First-principles data

When Rb3Ca2UTe6 (rubidium calcium uranium telluride) (C2/m) is calculated with r²SCAN+rVV10, the formation enthalpy is -1.43 eV per atom.
When intermetallic LaPd2In (P63/mmc) is calculated with r²SCAN, the formation enthalpy is -0.85 eV per atom.
When Ca3ZnPu2N6 (calcium zinc plutonium nitride) (C2/m) is calculated with r²SCAN, the formation enthalpy is -1.16 eV per atom.
When SnNa2GeO5 (P4/nmm) is calculated with r²SCAN, the formation enthalpy is -1.88 eV per atom.
We ran r²SCAN+rVV10 on Ba6P2I3Br (C2/m) and found that its formation enthalpy is -1.74 eV per atom.
When CaFe2Si4O12 (C2) is calculated with r²SCAN+U, the formation enthalpy is -2.80 eV per atom.
We ran r²SCAN+rVV10 on PbTlTeI (R3m) and found that its formation enthalpy is -0.56 eV per atom.
When intermetallic Ag3Zn2Al3 (P-1) is calculated with r²SCAN, the formation enthalpy is 0.01 eV per atom.